Simulation summary

r2SCAN+rVV10 gives TaRh [Cmcm] a mean density of states in a window of roughly ±0.2 eV centred on EF of 0.662 states/eV per atom and an average Fermi velocity of 3.950 10⁵ m/s.